First-principles data

4H-SiC, substitutional Cl impurity at the C site, 4H polytype, charge 0, spin 1/2, on the hexagonal site of C, about Cs symmetry, nucleus: C with 4 Si at 1.88 to 1.89 Å, 4.38 Å from the atom with the most spin, mean of 2 alike by HSE06 => A(¹³C) principal value (smallest in magnitude) 18.8 MHz, intermediate-magnitude principal value of the ¹³C hyperfine tensor 18.8 MHz, largest-magnitude principal value of the ¹³C hyperfine tensor 23.5 MHz, core spin-polarisation contribution to the ¹³C Fermi contact term -1.20 MHz